{"compound": "2H-AgGaO2", "space_group": "P63/mmc", "method": "HSE06@PBE", "computed minimum direct band gap [eV]": 3.503, "lab value": "AgGaO2 (β, cristobalite structure, Pna21): band gap = 2.18 eV"}
{"compound": "La2Sc3GaN6", "space_group": "Pm", "method": "hybrid DFT (HSE06)", "computed minimum direct band gap [eV]": 1.095}
{"compound": "ZnS", "space_group": "P63mc", "system": "+2.4% uniaxial strain along [11-20], other dimensions held", "method": "hybrid DFT (HSE06)", "computed minimum direct band gap [eV]": 3.245, "lab value": "unstrained ZnS (sphalerite, F-43m): band gap = 3.6 eV"}
{"compound": "strontium calcium magnesium chloride (Sr2CaMgCl8)", "space_group": "Cmmm, no. 65", "system": "biaxially strained by +2% in the (100) plane", "method": "MN12-SX", "computed minimum direct band gap [eV]": 5.743}
{"compound": "orthorhombic perovskite YGaO3", "method": "hybrid DFT (HSE06)", "computed minimum direct band gap [eV]": 5.764}
{"compound": "tin platinum sulfide (SnPt4S10)", "space_group": "C2/m, no. 12", "system": "at 3 GPa", "method": "HSE06+D3(BJ)", "computed minimum direct band gap [eV]": 1.332}
{"compound": "cubic potassium hexabromotellurate(IV)", "space_group": "Fm-3m, no. 225", "system": "-2% strain applied along the [001] axis", "method": "hybrid DFT (HSE06)", "computed minimum direct band gap [eV]": 2.871, "hole conductivity effective mass (directional harmonic mean) [m_0]": 1.334, "strain energy [meV atom⁻¹]": 0.477, "uniaxial stress σ (positive in tension) [GPa]": -0.213}
{"compound": "C6H11NO5", "space_group": "P1, no. 1", "system": "at 4 GPa", "method": "HSE06+D3", "computed minimum direct band gap [eV]": 6.522}
{"compound": "barium gallium oxide (BaGa4O7)", "space_group": "Pmn2_1, no. 31", "system": "biaxially strained by -1% in the (001) plane", "method": "DD-r²SCANH", "computed minimum direct band gap [eV]": 6.104}
{"compound": "Sc2InGaO6", "space_group": "R3", "system": "+1.5% uniaxial strain along [11-20]", "method": "hybrid DFT (HSE06)", "computed minimum direct band gap [eV]": 4.840}
{"compound": "niobium tin sulfide (Nb2Sn3S10)", "space_group": "C2/m, no. 12", "method": "HSE06+D3(BJ)", "computed minimum direct band gap [eV]": 0.586}
{"compound": "copper(I) tetrathiophosphate (Cu3PS4)", "space_group": "I-42m, no. 121", "method": "TASK", "computed minimum direct band gap [eV]": 1.704}
{"compound": "BaAgTeF", "space_group": "P4/nmm", "system": "on the lattice of EuAgTeF", "method": "hybrid DFT (HSE06)", "computed minimum direct band gap [eV]": 2.479}
{"compound": "Ba3Hf2S7", "space_group": "I4/mmm", "method": "B3LYP", "computed minimum direct band gap [eV]": 2.252}
{"compound": "barium strontium indium arsenide (Ba2SrIn2As4)", "space_group": "C2/m, no. 12", "system": "biaxially strained by +0.8% in the (001) plane", "method": "hybrid DFT (HSE06)", "computed minimum direct band gap [eV]": 0.795, "strain energy [meV atom⁻¹]": 0.941, "mean biaxial stress (tension positive) [GPa]": 0.664}
{"compound": "lanthanum lutetium tantalum oxide (LaLu2TaO7)", "space_group": "Cmcm, no. 63", "method": "r²SCAN0", "computed minimum direct band gap [eV]": 6.426, "median of the optical transition energies [eV]": 11.85}
{"compound": "In4PAs2Sb", "space_group": "P-4m2, no. 115", "method": "DFT (r2SCAN)", "remark": "doubtful: the gap is so narrow that the bands may be crossed or inverted", "computed minimum direct band gap [eV]": 0.068}
{"compound": "AgAuZnSiSe4", "space_group": "I-4", "method": "evGW0@r²SCAN", "computed minimum direct band gap [eV]": 0.978}
{"compound": "Ruddlesden-Popper Ba2ZrO4", "method": "hybrid DFT (HSE06)", "computed minimum direct band gap [eV]": 4.820, "hole conductivity effective mass (directional harmonic mean) [m_0]": 1.476}
{"compound": "Ag2SiSe3", "space_group": "Cc, no. 9", "method": "B1WC", "computed minimum direct band gap [eV]": 2.128}
{"compound": "C4H7N3Se2", "space_group": "P2_1/c, no. 14", "method": "DFT (LDA)", "remark": "doubtful: the cells may differ in a second way, such as a distortion that only some of them made, so their differences needn't come from the stated change", "computed minimum direct band gap [eV]": 0.956}
{"compound": "Ga8TeSe4S3", "space_group": "P3m1, no. 156", "system": "biaxially strained by -2.4% in the (0001) plane", "method": "GW (G₀W₀@r²SCAN)", "computed minimum direct band gap [eV]": 1.461}
{"compound": "vacancy-ordered double perovskite rubidium hexachlorotellurate(IV)", "space_group": "Fm-3m, no. 225", "method": "GW (G₀W₀@PBEsol)", "computed minimum direct band gap [eV]": 4.355}
{"compound": "Cu2Bi2TiO4SeS", "space_group": "Cmcm, no. 63", "method": "hybrid DFT (HSE06)", "computed minimum direct band gap [eV]": 1.122}
{"compound": "C2H2BClF3N", "space_group": "P-1, no. 2", "method": "rev-vdW-DF2", "computed minimum direct band gap [eV]": 4.585}
{"compound": "Al4SnSiSe2", "space_group": "I-4, no. 82", "method": "DFT (r2SCAN)", "computed minimum direct band gap [eV]": 1.478}
{"compound": "Tl2VSCl5", "space_group": "I4mm, no. 107", "system": "+3% equibiaxial strain in (001), other strain components zero", "method": "hybrid DFT (HSE06)", "computed minimum direct band gap [eV]": 2.102, "strain energy [meV atom⁻¹]": 3.695, "mean biaxial stress (tension positive) [GPa]": 0.788}
{"compound": "LuSF", "space_group": "R-3m, no. 166", "system": "+3.38% shear, axes [0001] and [11-20]", "method": "TASK", "computed minimum direct band gap [eV]": 4.501}
{"compound": "barium molybdenum tungsten oxide (Ba6MoWO12)", "space_group": "R-3, no. 148", "system": "biaxially strained by +1% in the (10-10) plane", "method": "DFT (LDA)", "computed minimum direct band gap [eV]": 2.592}
{"compound": "In2Al5P6As", "space_group": "R3m, no. 160", "system": "biaxially strained by -0.75% in the (11-20) plane", "method": "hybrid DFT (HSE06)", "computed minimum direct band gap [eV]": 2.744, "strain energy [meV atom⁻¹]": 1.341, "mean biaxial stress (tension positive) [GPa]": -1.277}
{"compound": "Al6Te2Se3S", "space_group": "P3m1, no. 156", "method": "HSE06+D3(BJ)", "computed minimum direct band gap [eV]": 2.309, "hole conductivity effective mass (directional harmonic mean) [m_0]": 0.323}
{"compound": "cadmium magnesium oxide (CdMg3O4)", "space_group": "R-3m, no. 166", "method": "M06-SX", "computed minimum direct band gap [eV]": 4.394}